First-principles data

Within r2SCAN+rVV10 on rescaled rev-vdW-DF2 geometries, Ni/Si-terminated NiSi(010) with one Si atom 5.0 Å below the surface replaced by Ru (unit cell with b < a < c) (remark: the same calculation in rev-vdW-DF2 missed its lab check on pure metals) is found to have a formation energy of substitutional Ru on the Si site (referenced to the elemental solids) of 2.86 eV.
An O atom (bonded to 3 In; to 4 In without the defect; 2.72 Å from the defect) at interstitial H (charge -1; as a hydroxyl; nearest metals Ga at 2.4 Å, In at 2.4 Å, In at 2.5 Å, In at 2.7 Å and In at 3.5 Å) in amorphous In-Ga-O with In:Ga = 3:1 was studied in HSE06 on r2SCAN geometries (remark: such values missed their lab check; a learned potential made the glass; metals trap two of the electrons, and in HSE06 such forms are almost never as stable as charge +1; includes a lasting rearrangement of the glass), where its ¹⁷O quadrupolar coupling constant C_Q equals 6.05 MHz.
Within ωB97M-V/SMD//B3LYP-D4, the reaction in which OH⁻, accompanied by N(CH₃)₄⁺, splits the Si–N bond of the silicon nitride model fragment Si(NHSiH₃)(NH₂)₂-NH₂ in an aqueous medium (extra explicit H2O: 3, etchant: 1 mol/L, preassociated, mechanism: associative) (remark: this method missed its lab check; ωB97M-V's Si-N barriers are far below those from measured etch rates) is found to have a gas-phase ΔE_el part of the activation Gibbs energy at 25 °C of -15.4 kJ/mol, a continuum solvation contribution to ΔG‡ at 25 °C of 15.0 kJ/mol, a ΔZPE‡ at 25 °C of 11.1 kJ/mol, a finite-temperature enthalpy correction to the Gibbs free energy barrier (without ZPVE) at 25 °C of -2.2 kJ/mol and an entropic contribution (−TΔS‡) to the Gibbs free energy of activation at 25 °C of 59.2 kJ/mol.
The (Oᵢ–Al_Y) defect complex in bixbyite yttrium oxide (charge 0, C1 symmetry, local vibrational mode: the 2nd highest of 2, mainly a stretch of O-Al) was studied in DFT (r2SCAN) (remark: its lab check passed, but had no case like this; may lie within the host's longitudinal optical band), where its harmonic isotopic shift on replacing ¹⁶O with ¹⁸O at a site 1.84 Å from the defect's Al equals -14.4 cm-1.
Within RPBE//rev-vdW-DF2, an adlayer of vtms on Al/Cu-terminated θ-CuAl2(101) (1.41 nm² cell, vtms: vinyltrimethylsilane, SiC5H12) (remark: not checked against measurements; a forced packing, past saturation) is found to have an average binding energy per adsorbate at 3.6 per nm², with negative meaning bound of 1.29 eV.
Within LAK + Landauer transport, the Σ5 (310) symmetric tilt grain boundary about the [001] axis in L12 Al₃Sc, with Ni substituting for Sc (boundary loaded with 1.89 solute atoms per nm²) (remark: the same calculation in r2SCAN missed its lab check on pure metals' clean boundaries; may not be converged) is found to have a solute contribution to the specific grain boundary resistance of 0.42 fΩ m², a specific resistance of 2.23 fΩ m², a mean electron reflectance of 56.3 % and a Landauer conductance per unit area of 0.2520 ×10¹⁵ S/m².
Within RPBE, near-interface O vacancy in HfSiO₄/Si(001) (0.4 Å into the amorphous HfSiO4 from interface 1, the upper (001) face of Si against HfSiO4, total charge 0, reaction: the O vacancy + H2 → 2 H on its cations) (remark: one path at one site in one model; not checked against measurements) is found to have a forward energy barrier of 0.87 eV, a reverse reaction barrier of 0.90 eV and an energy of the final state relative to the initial state of -0.03 eV.
Interstitial N next to a vacancy of Al in Al8Mo3 (space group C2/m) (vacancy on the 4i Al site whose nearest neighbor is Al at 2.65 Å, cell with β = 101°) was studied in DFT (r2SCAN), where its ΔV_rel, 220-site supercell equals -0.4 Å3, its separation between the defect atom and its nearest Al neighbour equals 1.89 Å and its distance from the N defect atom to the center of the vacant site equals 2.16 Å.
Within hybrid DFT (HSE06), the (Hᵢ–Zr_Al) defect complex in corundum (alumina) (charge -2, spin 1, about C3 symmetry, nucleus: Al with 6 O at 1.81 to 1.99 Å, 3.64 Å from the atom with the most spin, mean of 3 alike) (remark: the isotropic part lacks core polarization) is found to have a principal ²⁷Al hyperfine coupling of smallest magnitude of 9.74 MHz, a ²⁷Al principal hyperfine constant A_ii (middle in magnitude) of 9.89 MHz and a principal ²⁷Al hyperfine coupling of largest magnitude of 11.5 MHz.
a free-standing (001) film of 6 cation layers cut from polar orthorhombic (Pca21) Hf0.5Zr0.5O2 (polar axis c, Hf and Zr in alternate planes, with 2 × (O added as a peroxide) on each face per 26 Å² cell, faces named by its polarization as cut) was studied in HSE06 on r2SCAN+rVV10 geometries (remark: not checked against measurements; the film left that phase as it relaxed, and what it became depends on the search; the k-mesh can miss a band edge), where its ionization energy at the positive polar face equals 8.52 eV and its EA of the positively polarized surface equals 3.96 eV.
A Clᵢ center in cubic boron arsenide (space group F4̄3m) (q = +1, n_def = 1 × 10²⁰ cm⁻³, no scattering by free carriers) was studied in r2SCAN + T-matrix and Boltzmann transport (remark: this method missed its lab check on dopants that give free carriers; rough, as an atom is too loosely held to be harmonic), where its phonon thermal conductivity at 300 K including only the defect's force-constant perturbation and not its mass equals 139 W m⁻¹ K⁻¹.
Within r2SCAN+rVV10, a wurtzite AlN(0001) capacitor with short-circuited Pt(111) electrodes (8 cation planes thick, fcc Pt strained to fit the film, abrupt single-domain model, with 2/3 N added for each outermost cation at its top interface, at the bottom electrode) (remark: this method missed its lab check; an electrode reconstructed; includes any change in the interface's bonding) is found to have a change in the interfacial barrier E_C − E_F on ferroelectric switching (P away from minus toward the electrode) of 0.01 eV and an effective screening length λ_eff of 0.000 Å.
Within binary-encounter-Bethe (BEB) theory on G0W0 levels//ωB97X-D3(BJ), gaseous PBr3 (name: phosphorus tribromide) (remark: not checked against measurements) is found to have an electron-impact ionisation rate coefficient for Maxwellian electrons at kT = 2 eV of 5.4e-16 m³/s, an electron-impact ionisation rate coefficient for Maxwellian electrons at kT = 3 eV of 4.5e-15 m³/s, an electron-impact ionisation rate coefficient for Maxwellian electrons at kT = 5 eV of 2.8e-14 m³/s and an electron-impact ionisation rate coefficient for Maxwellian electrons at kT = 10 eV of 1.3e-13 m³/s.
A Sb_Si center in sinoite (disilicon dinitride oxide) (overall spin moment 0 μB when the defect charge is +1, 1 μB when it is 0) was studied in hybrid DFT (HSE06), where its offset ΔQ of the potential energy curve minima for charge states +1 and 0 equals 4.21 amu^½ Å and its maximum atomic displacement between charge states +1 and 0 equals 0.53 Å.
The reaction Si-H* + SiH2(NMe2)2 → Si-SiH2(NMe2)* + HNMe2 (ligand exchange on a hydrogen-ended surface) on Si(100)-(2×1) with a monolayer of hydrogen (one H on every dimerized Si) (slab area 1.18 nm² per cell) was studied in RPBE//r2SCAN+rVV10 (remark: not checked against measurements; a higher saddle may lie on the way), where its barrier height ΔE‡ referenced to the adsorbed reactant state equals 0.80 eV, its barrier height measured from the separated reactants equals 1.30 eV and its reverse reaction barrier, measured from an intermediate equals 0.19 eV.
Within DD-PBE0 on HSE06 geometries, F at an interstitial site paired with a substitutional vanadium impurity at the Si site in 4H-silicon carbide (4H polytype, charge +1, spin 1/2, on the quasi-cubic site of Si, about C1 symmetry, nucleus: Si with 4 C at 1.82 to 1.97 Å and 1 V at 2.57 Å, 2.57 Å from the atom with the most spin) is found to have a net spin within the atom's Voronoi cell of 0.015 electrons.
near-interface O vacancy in Al₂SiO₅/GaN(0001) (1.1 Å into the amorphous Al2SiO5 from interface 2, the N face, (000-1), of GaN against Al2SiO5, total charge 0, reaction: among the atoms of the O vacancy + H2, a step that breaks Al-Si and H-H and forms Al-H, Al-H, Al-H, O-Si and Si-H) was studied in RPBE + transition-state theory with a kT/h prefactor (remark: one path at one site in one model; a more direct path may be much lower; not checked against measurements), where its common logarithm of the forward rate coefficient in s⁻¹, with zero-point correction, at 125 °C equals -9.2, its common logarithm of the forward rate coefficient in s⁻¹, with zero-point correction, at 400 °C equals 0.1, its log10 of the reverse-reaction rate per second with zero-point vibrational energy correction, 125 °C equals -9.1 and its log10 of the reverse-reaction rate per second with zero-point vibrational energy correction, 400 °C equals 0.1.
An O atom (neighbours Zn at 1.96 Å (which has 3 O), Ga at 2.03 Å (3 O), In at 2.13 Å (5 O), Zn at 2.19 Å (4 O); 2.96 Å from the defect) at an O vacancy (charge 0; the missing O was bonded to 2 In, 1 Ga and 1 Zn; nearest metals Ga at 1.6 Å, In at 1.9 Å, Zn at 2.3 Å, In at 2.7 Å and Ga at 3.0 Å) in amorphous multicomponent oxide with In, Ga and Zn cations in a mole ratio of 1:1:2 was studied in r2SCAN with a full core hole (remark: such values missed their lab check; a learned potential made the glass; includes a lasting rearrangement of the glass), where its O K-edge absorption onset shift relative to the same atom without the defect equals -0.40 eV and its defect-induced shift of the same atom's O K-edge absorption centroid equals -0.27 eV.
Within r2SCAN+rVV10, polar orthorhombic (Pca21) ZrO2 with Ca on 3.12% of the cation sites, compensating vacancies on 1.56% of the O sites and uncompensated vacancies on 3.12% of the O sites (stress-free, one quasi-random Zr31CaO61 cell, uniform polarization reversal with oxygen crossing the cation planes, through Pbcm) is found to have a volume per cation at the transition state of 32.87 Å3 and a theoretical E_gap (at the transition state) of 1.13 eV.
Within r2SCAN ΔSCF, an O atom (neighbours Ga at 1.80 Å (which has 6 O), Ga at 1.82 Å (4 O)) in amorphous In-Ga-O with In:Ga = 1:5 (pristine structure from quench run 5) (remark: not checked against measurements; a learned potential made the glass) is found to have an O 1s XPS binding energy shift vs. the mean over O atoms in the defect-free film of -0.70 eV.
Within harmonic transition-state theory on r2SCAN+rVV10//rev-vdW-DF2, the formation of MoN(PF₃)* and H* from Mo(NH)(PF₃)* on the Mo/N-terminated β-Mo₂N(001) slab (remark: the same calculation in rev-vdW-DF2 missed its lab check on barriers; a ligand is bound by another atom than usual) is found to have a log10 of the site-normalized backward rate constant in s⁻¹ at unit coverages, 300 °C of 3.3.
Within hybrid DFT (HSE06), a S_O center in monoclinic zirconia (charge -1, spin 1/2, on the O site with 3 Zr at a mean 2.09 Å, about C1 symmetry, nucleus: Zr with 7 O at 2.07 to 2.28 Å, 3.17 Å from the atom with the most spin) is found to have a net spin within the atom's Voronoi cell of 0.169 electrons, a s-orbital spin population in the atom's PAW sphere of 0.011 electrons, a p-projected spin magnetization within the atom's PAW sphere of 0.001 electrons, an atomic d spin population ρ_d (PAW sphere) of 0.119 electrons and a f-orbital spin population in the atom's PAW sphere of 0.001 electrons.
the gas-phase protolysis SiH(N(CH3)2)3 + N2H4 → SiH(N(CH3)2)2(NHNH2) + HN(CH3)2 was studied in PBE0-D3(BJ)//ωB97X-D3(BJ) (remark: the same calculation in ωB97M-V missed its lab check on activation energies), where its enthalpy of the singlet transition state relative to the separated reactants at 298 K equals 93.8 kJ/mol.
Within DFT (r2SCAN), a Zn atom (bonded to 4 O; 3.47 Å from the defect) at an O vacancy holding one H (charge +1; as H on metal; the missing O was bonded to 1 Ga and 3 Zn; nearest metals Ga at 1.8 Å, Zn at 2.0 Å, Zn at 2.3 Å, Zn at 3.1 Å and Ga at 3.4 Å) in amorphous Ga-Zn-O with Ga:Zn = 1:2 (remark: such values missed their lab check; a learned potential made the glass; includes a lasting rearrangement of the glass) is found to have a C_Q (e²qQ/h) of ⁶⁷Zn of 25.0 MHz and a quadrupole asymmetry parameter η of 0.84.